DFT results

| crystal | case | functional | remark | result |
|---|---|---|---|---|
| Hf0.5Zr0.5O2 (polar orthorhombic, No. 29) doped with Nb on 6.25% of cation sites and N on 3.12% of anion sites | zero stress, one Hf15Zr15Nb2O62N2 special quasirandom structure (SQS) | DFT (r2SCAN) | - | direction-averaged clamped-strain static permittivity 25.1; static dielectric constant for E ∥ a (long axis), clamped cell 20.9; ε_b at fixed strain (static) 27.2; ε_33^S (static, polar axis c) 27.1 |
| t-ZrO2:Er (P42/nmc) with 12.5% Er on the cation sublattice and 3.12% charge-compensating V_O on the O sublattice | zero stress, one Zr28Er4O62 special quasirandom structure (SQS) | DFT (LDA) | the same calculation in r2SCAN+rVV10 missed its lab check | direction-averaged clamped-strain static permittivity 32.1; smallest principal value of ε_r^S (static) 26.7; intermediate principal clamped static permittivity ε^S 34.1; largest principal static relative permittivity ε^S 35.5 |
| polar orthorhombic (Pca21) HfO2 | (111) thin film under -2% biaxial strain | r²SCAN+rVV10 | not checked against measurements | direction-averaged clamped-strain static permittivity 19.9; ε_zz^S (static, z along the film normal) 21.3; average high-frequency dielectric constant ε_∞ 4.75; static dielectric constant for E ∥ a (long axis), clamped cell 17.8; ε_b at fixed strain (static) 21.3; ε_33^S (static, polar axis c) 20.6 |
| Y,Ce-codoped m-Hf0.5Zr0.5O2 (P21/c), 6.25% Y and 3.12% Ce per cation site, compensating V_O on 1.56% of O sites | zero stress, one Zr15Hf14Y2CeO63 special quasirandom structure (SQS) | hybrid DFT (HSE06) | - | direction-averaged clamped-strain static permittivity 18.3; smallest principal value of ε_r^S (static) 16.0; intermediate principal clamped static permittivity ε^S 18.7; largest principal static relative permittivity ε^S 20.3 |
| periodic stack of TiO2 and SnO2 (100) layers sharing one rutile lattice | 5 cation layers alternating with 1, unstressed P2/m phase, parent rutile axes, single-domain state at 0 K, strain held fixed | r²SCAN+rVV10 with PBEsol's Born charges and ε∞ | this method missed its lab check; the rutile cell can't hold a distortion that may lower it; functionals disagree on whether it's polar; undoped rutile TiO2 comes out much too soft | orientationally averaged static dielectric constant 790; total (electronic + ionic) out-of-plane dielectric constant 58.9; static dielectric constant along a 58.9; static dielectric tensor component ε_bb 119; static permittivity parallel to the c axis 2200 |
| monoclinic ZrO2, space group P21/c, with Mg on 3.12% and W on 3.12% of cation sites | zero stress, one Zr30MgWO64 special quasirandom structure (SQS) | DFT (LDA) | - | direction-averaged clamped-strain static permittivity 19.9; smallest principal value of ε_r^S (static) 16.3; intermediate principal clamped static permittivity ε^S 20.8; largest principal static relative permittivity ε^S 22.8 |
| polar orthorhombic (Pca21) ZrO2 with Cr on 6.25% of the cation sites and compensating vacancies on 1.56% of the O sites | stress-free, one quasi-random Zr30Cr2O63 cell | hybrid DFT (HSE06) | - | direction-averaged clamped-strain static permittivity 24.2; static dielectric constant for E ∥ a (long axis), clamped cell 20.3; ε_b at fixed strain (static) 25.5; ε_33^S (static, polar axis c) 26.6 |
| P42/nmc tetragonal modification of ZrO2 | epitaxially strained to the (001) plane of the polar phase at -2% biaxial strain, in its own lowest-energy orientation | DFT (r2SCAN) | the same calculation in r2SCAN+rVV10 missed its lab check | direction-averaged clamped-strain static permittivity 42.5; zero-frequency out-of-plane permittivity, strain-clamped, with in-plane fourfold axis 59.8; smallest principal value of ε_r^S (static) 18.1; intermediate principal clamped static permittivity ε^S 49.4; largest principal static relative permittivity ε^S 59.8 |
| vacancy-compensated Al-doped Hf0.5Zr0.5O2 (monoclinic, P21/c) with 6.25% Al on cation sites and 1.56% vacancies on O sites | epitaxially strained to the (111) plane of the polar phase at +2% biaxial strain, in its own lowest-energy orientation, single Hf15Zr15Al2O63 SQS | DFT (PBEsol) | not checked against measurements | direction-averaged clamped-strain static permittivity 21.0; static relative permittivity perpendicular to the film plane, strain held fixed, long axis inclined about 55° and twofold axis about 55° to the normal, the normal within the obtuse monoclinic angle 20.4; average high-frequency dielectric constant ε_∞ 5.18; smallest principal value of ε_r^S (static) 17.4; intermediate principal clamped static permittivity ε^S 21.5; largest principal static relative permittivity ε^S 24.2 |
| charge-compensated Al/Ce co-doped polar orthorhombic Hf0.5Zr0.5O2 (Pca2_1) with Al on 6.25% and Ce on 3.12% of cation sites and vacancies on 1.56% of O sites | zero stress, one Zr15Hf14Al2CeO63 special quasirandom structure (SQS) | r²SCAN+rVV10 | - | direction-averaged clamped-strain static permittivity 24.3; static dielectric constant for E ∥ a (long axis), clamped cell 20.3; ε_b at fixed strain (static) 25.7; ε_33^S (static, polar axis c) 26.8 |
| t-Hf0.5Zr0.5O2:Ca (P42/nmc) with 3.12% Ca on the cation sublattice and 1.56% charge-compensating V_O on the O sublattice | zero stress, one Zr16Hf15CaO63 special quasirandom structure (SQS) | hybrid DFT (HSE06) | the same calculation in r2SCAN+rVV10 missed its lab check | direction-averaged clamped-strain static permittivity 59.1; smallest principal value of ε_r^S (static) 19.9; intermediate principal clamped static permittivity ε^S 71.9; largest principal static relative permittivity ε^S 85.6 |
| tetragonal (P42/nmc) Hf0.5Zr0.5O2 with Al on 12.5% of the cation sites and compensating vacancies on 3.12% of the O sites | clamped to the polar phase's (001) plane at +2% biaxial strain, in its own lowest orientation, one quasi-random Hf14Zr14Al4O62 cell | DFT (PBEsol) | the same calculation in r2SCAN+rVV10 missed its lab check; the tetragonal cell is distorted, and is tetragonal only on average | direction-averaged clamped-strain static permittivity 27.4; zero-frequency out-of-plane permittivity, strain-clamped, with in-plane fourfold axis 29.3; smallest principal value of ε_r^S (static) 21.1; intermediate principal clamped static permittivity ε^S 29.5; largest principal static relative permittivity ε^S 31.5 |
| BaTiO3 with the perovskite structure | film with -1% equibiaxial strain in the (001) plane, P4mm symmetry, axes a_pc ≤ b_pc, monodomain, cell fully clamped, 0 K | DFT (LDA) | the same calculation in r2SCAN+rVV10 missed its lab check; functionals give different space groups; the cell is polar, so this may be a frozen ferroelectric's response | orientationally averaged static dielectric constant 590; static dielectric constant ε_s normal to the film plane 35.0; static dielectric constant along a 810; static dielectric tensor component ε_bb 910; static permittivity parallel to the c axis 35.0 |
| t-Hf0.5Zr0.5O2:Fe (P42/nmc) with 12.5% Fe on the cation sublattice and 3.12% charge-compensating V_O on the O sublattice | zero stress, one Hf14Zr14Fe4O62 special quasirandom structure (SQS) | DFT (PBEsol) | the same calculation in r2SCAN+rVV10 missed its lab check; the tetragonal cell is distorted, and is tetragonal only on average | direction-averaged clamped-strain static permittivity 28.4; smallest principal value of ε_r^S (static) 24.5; intermediate principal clamped static permittivity ε^S 29.5; largest principal static relative permittivity ε^S 31.4 |
| vacancy-compensated In-doped ZrO2 (monoclinic, P21/c) with 6.25% In on cation sites and 1.56% vacancies on O sites | zero stress, one Zr30In2O63 special quasirandom structure (SQS) | DFT (r2SCAN) | - | direction-averaged clamped-strain static permittivity 19.7; smallest principal value of ε_r^S (static) 16.3; intermediate principal clamped static permittivity ε^S 20.7; largest principal static relative permittivity ε^S 22.2 |
| m-phase Hf0.25Zr0.75O2 (P21/c) with a cerium content of 6.25% of all cations | zero stress, one Zr23Hf7Ce2O64 special quasirandom structure (SQS) | r²SCAN+rVV10 | - | direction-averaged clamped-strain static permittivity 20.1; smallest principal value of ε_r^S (static) 16.6; intermediate principal clamped static permittivity ε^S 20.9; largest principal static relative permittivity ε^S 22.7 |
| Y,Ga-codoped m-Hf0.5Zr0.5O2 (P21/c), 3.12% Y and 3.12% Ga per cation site, compensating V_O on 1.56% of O sites | zero stress, one Hf15Zr15YGaO63 special quasirandom structure (SQS) | DFT (PBEsol) | - | direction-averaged clamped-strain static permittivity 19.4; smallest principal value of ε_r^S (static) 16.6; intermediate principal clamped static permittivity ε^S 20.2; largest principal static relative permittivity ε^S 21.5 |
| vacancy-compensated Gd-doped Hf0.5Zr0.5O2 (monoclinic, P21/c) with 18.8% Gd on cation sites and 4.69% vacancies on O sites | zero stress, one Hf13Zr13Gd6O61 special quasirandom structure (SQS) | DFT (r2SCAN) | - | direction-averaged clamped-strain static permittivity 18.4; smallest principal value of ε_r^S (static) 16.2; intermediate principal clamped static permittivity ε^S 19.0; largest principal static relative permittivity ε^S 20.0 |
| polar o-HfO2 co-doped on the cation sublattice with Y (3.12%) and Nb (3.12%) | zero stress, one Hf30YNbO64 special quasirandom structure (SQS) | DFT (r2SCAN) | - | direction-averaged clamped-strain static permittivity 22.3; static dielectric constant for E ∥ a (long axis), clamped cell 19.7; ε_b at fixed strain (static) 24.4; ε_33^S (static, polar axis c) 22.8 |
| t-HfO2:Y (P42/nmc) with 6.25% Y on the cation sublattice and 1.56% charge-compensating V_O on the O sublattice | epitaxially strained to the (001) plane of the polar phase at -1% biaxial strain, in its own lowest-energy orientation, single Hf30Y2O63 SQS | DFT (r2SCAN) | the same calculation in r2SCAN+rVV10 missed its lab check; the tetragonal cell is distorted, and is tetragonal only on average; functionals disagree widely | direction-averaged clamped-strain static permittivity 33.4; zero-frequency out-of-plane permittivity, strain-clamped, with in-plane fourfold axis 38.9; smallest principal value of ε_r^S (static) 20.3; intermediate principal clamped static permittivity ε^S 33.1; largest principal static relative permittivity ε^S 46.8 |
| monoclinic P21/c HfO2 with 3.12% anion-site N doping and 1.56% of O sites vacant for charge compensation | constrained to polar-phase (001) (ε_biaxial = +2%), own most stable orientation, Hf32O61N2 per cell | DFT (PBEsol) | not checked against measurements | direction-averaged clamped-strain static permittivity 18.2; out-of-plane static dielectric constant at constant strain, long and twofold axes lying in the film plane 20.3; average high-frequency dielectric constant ε_∞ 5.02; smallest principal value of ε_r^S (static) 15.6; intermediate principal clamped static permittivity ε^S 18.6; largest principal static relative permittivity ε^S 20.3 |
| Ca-doped Sr3Ti2O7 (Ruddlesden-Popper phase, 4 Sr replaced per 2 formula units) | lowest arrangement found, stress-free, space group Cmc21, the ideal Ruddlesden-Popper cell's axes a ≤ b, single domain at 0 K and fixed strain | r²SCAN+rVV10 with PBEsol's Born charges and ε∞ | this method missed its lab check; a very soft mode makes the permittivity uncertain along one axis; the cell is polar, so this may be a frozen ferroelectric's response | orientationally averaged static dielectric constant 103; static dielectric constant along a 141; static dielectric tensor component ε_bb 141; static permittivity parallel to the c axis 28.6 |
| monoclinic ZrO2 (space group P21/c) with germanium at a cation fraction of 12.5% filling one adjacent cation plane after another, the planes being normal to the polar phase's a axis | Zr28Ge4O64 supercell, cell shape and volume relaxed to zero stress | DFT (LDA) | - | direction-averaged clamped-strain static permittivity 19.8; smallest principal value of ε_r^S (static) 16.3; intermediate principal clamped static permittivity ε^S 20.5; largest principal static relative permittivity ε^S 22.6 |
| ZrO2 (polar orthorhombic, No. 29) doped with Nb on 6.25% of cation sites and N on 3.12% of anion sites | zero stress, one Zr30Nb2O62N2 special quasirandom structure (SQS) | r²SCAN+rVV10 | - | direction-averaged clamped-strain static permittivity 26.4; static dielectric constant for E ∥ a (long axis), clamped cell 21.7; ε_b at fixed strain (static) 28.2; ε_33^S (static, polar axis c) 29.3 |
| Sr2HfO4 member of the Ruddlesden-Popper homologous series | single-domain (001) film, +2% epitaxial strain, P42/ncm phase, parent Ruddlesden-Popper axes a ≤ b, T = 0 K, fixed strain | DFT (LDA) | not checked against measurements | orientationally averaged static dielectric constant 20.8; static dielectric constant ε_s normal to the film plane 12.9; static dielectric constant along a 24.8; static dielectric tensor component ε_bb 24.8; static permittivity parallel to the c axis 12.9 |
| Hf0.5Zr0.5O2 (polar orthorhombic Pca2₁) doped with Ca on 6.25% of the cation sublattice and charge-balanced by vacancies on 3.12% of O sites | zero stress, one Hf15Zr15Ca2O62 special quasirandom structure (SQS) | hybrid DFT (HSE06) | - | direction-averaged clamped-strain static permittivity 22.6; static dielectric constant for E ∥ a (long axis), clamped cell 19.8; ε_b at fixed strain (static) 23.1; ε_33^S (static, polar axis c) 24.9 |
| t-phase HfO2 (space group P42/nmc) with 6.25 cation% Ba and 6.25 cation% Mo | zero stress, one Hf28Ba2Mo2O64 special quasirandom structure (SQS) | DFT (PBEsol) | the same calculation in r2SCAN+rVV10 missed its lab check; the tetragonal cell is distorted, and is tetragonal only on average | direction-averaged clamped-strain static permittivity 36.3; smallest principal value of ε_r^S (static) 24.3; intermediate principal clamped static permittivity ε^S 37.9; largest principal static relative permittivity ε^S 46.6 |
| Hf-doped CaTiO3 perovskite (4 Hf replacing Ti per 8 f.u.) | single stress-free SQS, space group P1, pseudocubic axes a ≤ b ≤ c, single-domain response at 0 K and constant strain | DFT (LDA) | the same calculation in r2SCAN+rVV10 missed its lab check; the cell is polar, so this may be a frozen ferroelectric's response; r2SCAN+rVV10 overestimates undoped CaTiO3's permittivity | orientationally averaged static dielectric constant 46.5; static dielectric constant along a 55.4; static dielectric tensor component ε_bb 46.4; static permittivity parallel to the c axis 37.7 |
| rutile TiO2 | (101) film at +0.5% biaxial strain, space group P1, the ideal rutile cell's axes, single domain at 0 K and fixed strain | DFT (PBEsol) | the same calculation in r2SCAN+rVV10 missed its lab check; its symmetry isn't settled; undoped rutile TiO2 comes out much too soft | orientationally averaged static dielectric constant 418; static dielectric constant ε_s normal to the film plane 550; static dielectric constant along a 239; static dielectric tensor component ε_bb 243; static permittivity parallel to the c axis 770 |
| monoclinic ZrO2, space group P21/c, with Si on 6.25% and Ce on 6.25% of cation sites | zero stress, one Zr28Si2Ce2O64 special quasirandom structure (SQS) | DFT (PBEsol) | the monoclinic phase is strongly distorted | direction-averaged clamped-strain static permittivity 20.5; smallest principal value of ε_r^S (static) 18.1; intermediate principal clamped static permittivity ε^S 20.4; largest principal static relative permittivity ε^S 23.1 |
| charge-compensated Gd/Ge co-doped polar orthorhombic Hf0.5Zr0.5O2 (Pca2_1) with Gd on 12.5% and Ge on 6.25% of cation sites and vacancies on 3.12% of O sites | zero stress, one Hf13Zr13Gd4Ge2O62 special quasirandom structure (SQS) | r²SCAN+rVV10 | - | direction-averaged clamped-strain static permittivity 23.6; static dielectric constant for E ∥ a (long axis), clamped cell 20.7; ε_b at fixed strain (static) 24.6; ε_33^S (static, polar axis c) 25.5 |
| ZrO2 (polar orthorhombic Pca2₁) doped with Be on 3.12% of the cation sublattice and charge-balanced by vacancies on 1.56% of O sites | zero stress, one Zr31BeO63 special quasirandom structure (SQS) | r²SCAN+rVV10 | - | direction-averaged clamped-strain static permittivity 25.6; static dielectric constant for E ∥ a (long axis), clamped cell 21.3; ε_b at fixed strain (static) 26.9; ε_33^S (static, polar axis c) 28.8 |